Simulation summary

DFT (r2SCAN) predicts that Bi$_{2}$InPu (P4/mmm) has a shear elastic modulus of 15 GPa and a Young's modulus of elasticity of 42 GPa. DFT (r2SCAN) predicts that YbBr$_{2}$ (ytterbium(II) bromide) (Pbca) has a shear elastic modulus of 15 GPa and a Young's modulus of elasticity of 40 GPa. DFT (r2SCAN) gives Hf2CdN (P63/mmc) a shear elastic modulus of 86 GPa and a Young's modulus of elasticity of 215 GPa. r2SCAN+rVV10 predicts that CaO$_{6}$Pb$_{2}$Te (R$\bar{3}$) has a shear elastic modulus of 44 GPa and a Young's modulus of elasticity of 115 GPa. DFT (r2SCAN) gives As$_{3}$In$_{5}$Se$_{3}$ (P31m) a shear elastic modulus of 20 GPa and a Young's modulus of elasticity of 49 GPa. DFT (r2SCAN) predicts that AgCa$_{11}$O$_{16}$Sr$_{4}$ (I4/mmm) has a shear elastic modulus of 54 GPa and a Young's modulus of elasticity of 139 GPa. DFT (r2SCAN) predicts that LaCo4B (P6/mmm) has a shear elastic modulus of 61 GPa and a Young's modulus of elasticity of 160 GPa. DFT (PBEsol) gives CuNi$_{2}$Y$_{2}$ (Immm) a shear elastic modulus of 29 GPa and a Young's modulus of elasticity of 81 GPa. r2SCAN+rVV10 predicts that W3Si4 (I4/mmm) has a shear elastic modulus of 195 GPa and a Young's modulus of elasticity of 465 GPa. r2SCAN+rVV10 predicts that ordered Mg$_{0.5}$Zn$_{0.5}$Te (P$\bar{4}$m2) has a shear elastic modulus of 17 GPa and a Young's modulus of elasticity of 46 GPa. DFT (r2SCAN) predicts that As$_{2}$CaO$_{6}$ (P$\bar{3}$1m) has a shear elastic modulus of 73 GPa and a Young's modulus of elasticity of 185 GPa. r2SCAN+rVV10 predicts that La3PtSn (Pnma) has a shear elastic modulus of 17 GPa and a Young's modulus of elasticity of 46 GPa. DFT (r2SCAN) predicts that CuPr4S3 (R-3m, rhombohedral) has a shear elastic modulus of 36 GPa and a Young's modulus of elasticity of 93 GPa. r2SCAN+rVV10 predicts that ordered Hf$_{0.5}$Zr$_{0.5}$O$_{2}$ (P2$_{1}$) has a shear elastic modulus of 115 GPa and a Young's modulus of elasticity of 295 GPa. In experiments on Ag3Sn (Pmmn), the Young's modulus is 78.9 GPa (nanoindentation). DFT (LDA) gives Ag$_{3}$Sn (Pmmn) a shear elastic modulus of 31 GPa and a Young's modulus of elasticity of 86 GPa. DFT (r2SCAN) gives GaSi$_{64}$ (P$\bar{4}$3m) a shear elastic modulus of 55 GPa and a Young's modulus of elasticity of 139 GPa. DFT (PBEsol) predicts that Sc3Te (Cmcm) has a shear elastic modulus of 39 GPa and a Young's modulus of elasticity of 98 GPa. DFT (r2SCAN) gives RbZnBr3 (P21) a shear elastic modulus of 3 GPa and a Young's modulus of elasticity of 9 GPa. r2SCAN+rVV10 gives In$_{2}$S$_{2}$Se (I4$_{1}$md) a shear elastic modulus of 12 GPa and a Young's modulus of elasticity of 31 GPa. DFT (r2SCAN) predicts that TiMoGaC (P-3m1) has a shear elastic modulus of 122 GPa and a Young's modulus of elasticity of 297 GPa. DFT (r2SCAN) gives ordered Sc$_{0.5}$Ga$_{0.5}$N (Pna2$_{1}$) a shear elastic modulus of 60 GPa and a Young's modulus of elasticity of 160 GPa. DFT (r2SCAN) predicts that Fe3NiN (Pm-3m) has a shear elastic modulus of 58 GPa and a Young's modulus of elasticity of 158 GPa. DFT (r2SCAN) predicts that ordered Li$_{2}$Mg$_{0.5}$Hg$_{0.5}$ (P$\bar{3}$m1) has a shear elastic modulus of 13 GPa and a Young's modulus of elasticity of 34 GPa. DFT (r2SCAN) gives AgO$_{8}$ScW$_{2}$ (P2/c) a shear elastic modulus of 49 GPa and a Young's modulus of elasticity of 131 GPa. DFT (r2SCAN) predicts that YAu (Cmcm) has a shear elastic modulus of 16 GPa and a Young's modulus of elasticity of 47 GPa. DFT (r2SCAN) gives S$_{2}$Sc$_{3}$Si (P$\bar{3}$m1) a shear elastic modulus of 59 GPa and a Young's modulus of elasticity of 144 GPa. DFT (r2SCAN) gives CoPdSb2 (P-3m1) a shear elastic modulus of 52 GPa and a Young's modulus of elasticity of 135 GPa. r2SCAN+rVV10 gives AlCdHf$_{4}$In$_{10}$ (P4mm) a shear elastic modulus of 53 GPa and a Young's modulus of elasticity of 132 GPa. r2SCAN+rVV10 gives Ga6Se7 (P21/m) a shear elastic modulus of 13 GPa and a Young's modulus of elasticity of 33 GPa. DFT (r2SCAN) gives Tl3NbO4 (Imm2) a shear elastic modulus of 12 GPa and a Young's modulus of elasticity of 31 GPa. r2SCAN+rVV10 gives Li$_{4}$N$_{6}$Si$_{2}$Sr$_{3}$ (C2/m) a shear elastic modulus of 69 GPa and a Young's modulus of elasticity of 169 GPa. DFT (r2SCAN) predicts that Hf$_{2}$N$_{3}$Y (P6$_{3}$/mmc) has a shear elastic modulus of 150 GPa and a Young's modulus of elasticity of 369 GPa.